DFT results

r2SCAN meta-GGA gives Co₃Fe₅ (P4/mmm) a magnetic moment per atom of 2.46 μ_B/atom.
r2SCAN meta-GGA gives AlCoZnZr (F4̄3m) a magnetic moment per atom of 0.00 μ_B/atom.
r2SCAN+U+rVV10 gives Cl₈CuH₂Pu (P1̄) a magnetic moment per atom of 0.25 μ_B/atom.
r2SCAN+rVV10 gives Ba8Rh2Ir (C2/m) a magnetic moment per atom of 0.02 μ_B/atom.
r2SCAN meta-GGA gives AlBa₂Cu₂F₁₁ (P3₂) a magnetic moment per atom of 0.00 μ_B/atom.
r2SCAN meta-GGA gives Co₃MnTe₄ (P4̄3m) a magnetic moment per atom of 0.00 μ_B/atom.
r2SCAN meta-GGA gives FePt₂V (P4/mmm) a magnetic moment per atom of 0.24 μ_B/atom.
r2SCAN meta-GGA gives Ga₂HfNi₉ (P4/mmm) a magnetic moment per atom of 0.14 μ_B/atom.